Computed values

According to DFT (PBEsol), tetragonal Na2HgO2 (I4/mmm, #139) (-4.5% biaxial strain in the (001) plane, other dimensions held) (remark: doubtful) has a minimum first-shell distance around Hg of 1.970 Å and a longest center-to-vertex distance in the Hg coordination polyhedron of 1.970 Å.

At the DFT (PBEsol) level, rock-salt SrSe (Fm-3m) (at 4 GPa) shows a VRH shear modulus G of 33.86 GPa, a VRH Young's modulus of 86.05 GPa, a C11 of 150.7 GPa, a C12 of 18.41 GPa and a C44 of 20.88 GPa.

According to r2SCAN meta-GGA, trigonal TaSiC2 (P3m1, #156) has a direction-averaged resistivity scaling figure of merit (ρ_0λ) of 14.52 10⁻¹⁶ Ω m², a basal-plane ρλ of 14.28 10⁻¹⁶ Ω m², a c-axis resistivity–mean free path product of 15.02 10⁻¹⁶ Ω m², a Poisson's ratio from the Hill-averaged bulk and shear moduli of 0.273, an aggregate compressional wave velocity V_P of 6.748 km s⁻¹ and a polycrystalline transverse sound velocity of 3.772 km s⁻¹.

According to optB88-vdW, cubic CsIn (Fd-3m, #227) has a V/N of 40.1 Å^3/atom.

At the r2SCAN meta-GGA level, hexagonal AgCu2Al (P-6m2, #187) shows a basal-plane ρλ of 7.843 10⁻¹⁶ Ω m² and a c-axis resistivity–mean free path product of 8.675 10⁻¹⁶ Ω m².

At the PET-MAD-S 1.6 (machine-learned potential) level, trigonal TaNb2C3 (P-3m1, #164) shows a lowest ω_opt(Γ) (< 0 if imaginary) of 87.81 1/cm.

According to DFT-LDA, cubic BiIn2 (Fm-3m, #225) (on the lattice of AuIn2) has an avg. Fermi velocity v_F of 8.330 10⁵ m/s.

At the DFT (PBEsol) level, AlIn3N4 (P-43m) shows an electron effective mass m* of 0.08 m_e.